Calculated properties

We ran r2SCAN on tetragonal TaSb2 (No. 129) and found that its ΔE_f is 0.2 eV/atom.
When monoclinic In3SiCN3 (No. 6) is calculated with BLYP (remark: doubtful: it includes the strain energy of another functional's geometry), the ΔE_f is 0.1 eV/atom.
We ran r2SCAN+D3(BJ) on monoclinic NaLi5O6 (No. 8) (remark: doubtful: it includes the strain energy of another functional's geometry) and found that its ΔE_f is -1.5 eV/atom.
When tetragonal Ta2AuSi (No. 123) is calculated with PBEsol, the ΔE_f is -0.2 eV/atom.
When In4N3As (Pmm2) is calculated with LDA (remark: doubtful: it includes the strain energy of another functional's geometry), the ΔE_f is -0.1 eV/atom.
We ran vdW-DF-cx on Mo4Pt3Cu (Cmm2) (remark: doubtful: it includes the strain energy of another functional's geometry) and found that its ΔE_f is -0.2 eV/atom.
When Nb2Ag (I4/mmm) is calculated with BEEF-vdW, the ΔE_f is 0.2 eV/atom.
We ran LDA on orthorhombic MgSiAs2 (No. 33) and found that its ΔE_f is -0.3 eV/atom.
When tetragonal ordered PtSe0.75S0.25 (No. 121) is calculated with PBEsol, the ΔE_f is -0.3 eV/atom.
We ran r2SCAN+SOC on orthorhombic ordered CaSe0.25Te0.75 (No. 65) (remark: doubtful: it includes the strain energy of another functional's geometry) and found that its ΔE_f is -2.0 eV/atom.
We ran SCAN on tetragonal B3N2P (No. 119) and found that its ΔE_f is -0.6 eV/atom.
When trigonal InSnSb (No. 156) is calculated with PBEsol, the ΔE_f is 0.0 eV/atom.